Compound; Space group; System; Theory; Remark; Substitution energy [eV]
SrAuSi3; I4mm, No. 107; In-on-Au substitution, 1 in 5; vdW-DF-C09; doubtful: it includes the strain energy of another functional's geometry; 1.50
In3Ga2AlN6; P3m1, No. 156; Zn-on-In substitution (site 3 of 3), 1 in 9; PBEsol; -; 0.86
KMgP; Cmme, No. 67; Ba-on-K substitution, under -4.5% of biaxial strain in the (110) plane (on the ordered crystal's own axes), 1 in 8; LDA; -; 0.22
LiCuAg6O4; C2, No. 5; As-on-O substitution, 1 in 8; MACE-MPA-0+D3(BJ) (machine-learned potential); -; 1.62
Rb3CsCl3I; Pm-3m; Se substituting for I, 1 in 4; PET-OMat-S (machine-learned potential); -; 1.76
TiNbAlC; P-3m1, No. 164; Mo-on-Ti substitution, 1 in 8; vdW-DF2; doubtful: it includes the strain energy of another functional's geometry; 0.82
beta-Si3N4; -; Ga-on-Si substitution, 1 in 12; PBEsol; doubtful: it includes the strain energy of another functional's geometry; 3.56
pyrite-type PdS2; -; Te-on-S substitution, 1 in 16; RPBE; doubtful: it includes the strain energy of another functional's geometry; 0.38
Co3S4; I41/amd, No. 141; Al-on-Co substitution (6-fold site), 1 in 12; r2SCAN; doubtful: the cells may differ in a second way, such as a distortion that only some of them made, so their differences needn't come from the stated change; -1.04
LiMg2; P-3m1, No. 164; Pb-on-Mg substitution (next to 12 Mg), 1 in 16; PBEsol; doubtful; -0.38
211 MAX phase V2AlC; -; In-on-Al substitution, 1 in 8; PBE; -; 0.83
wurtzite ZnSe; P63mc, No. 186; P-on-Se substitution, under +2% of biaxial strain in the (0001) plane, 1 in 18; PET-OMat-S (machine-learned potential); -; 1.32
AgAl; Pm, No. 6; Ga-on-Al substitution (site 2 of 4), 1 in 16; r2SCAN; -; 0.18
hexagonal Li3P; P63/mmc; S substituting for P, 1 in 6; r2SCAN; doubtful; -0.39
BAlSb2; R3m, No. 160; Zn-on-B substitution, 1 in 7; PBE+D3(BJ); doubtful: it includes the strain energy of another functional's geometry; -1.69
TaMoS2Se2; P-6m2; I substituting for Se, 1 in 8; PET-OMat-S (machine-learned potential); doubtful: it includes the strain energy of another functional's geometry; 1.15
ZrTiS4; P-3m1, No. 164; Nb-on-Zr substitution, 1 in 4; r2SCAN+rVV10; doubtful: it includes the strain energy of another functional's geometry; 1.84
HfTiO4; P21/m, No. 11; N-on-O substitution (next to 1 Ti), 1 in 32; r2SCAN; doubtful: it includes the strain energy of another functional's geometry; 5.23
cubic Laves phase LaRu2; -; Cu-on-Ru substitution, 1 in 16; SevenNet-l3i5 (machine-learned potential); -; -0.30
HfSn3S8; R-3m; In substituting for Sn, 1 in 6; r2SCAN; -; 0.56
GaSe; -; I-on-Se substitution in a sheet, 1 in 18; PET-OMat-S (machine-learned potential); -; 0.76
Sb4SSe3I4; Pm; Cl substituting for Se (site 2 of 3), 1 in 6; optB88-vdW; -; 0.07
HfSnSi2O8; Cmm2, No. 35; N-on-O substitution (site 4 of 4), 1 in 16; MACE-MPA-0+D3(BJ) (machine-learned potential); -; 4.82
rock-salt CdS; -; Sb-on-S substitution, 1 in 16; PBE; doubtful: it includes the strain energy of another functional's geometry; 2.35